Simulation summary

Cu$_2$AgGa$_2$ in No. 65 was studied in DFT (r2SCAN), where its L* equals 86, its a* coordinate in CIELAB color space equals 2, its CIE 1976 b* coordinate equals 2 and its chroma (C*$_{ab}$) equals 2. Within r2SCAN shifted to the HSE06 gap, PmCuOS in No. 129 is found to have a n(E ⊥ c) at 589 nm of 2.67 and a refractive index n$_c$ at 589 nm of 2.52. Sr14Fe14O39 in P1 was studied in hybrid DFT (HSE06), where its maximum absolute site-projected moment within Fe spheres equals 3.85 μB and its maximum absolute site-projected moment within O spheres equals 0.20 μB. RbAcTiSe$_4$ in No. 11 was studied in r2SCAN+rVV10, where its average QTAIM charge of Rb equals 0.83 e, its average QTAIM charge of Ac equals 2.02 e, its average QTAIM charge of Ti equals 1.65 e and its average QTAIM charge of Se equals -1.12 e.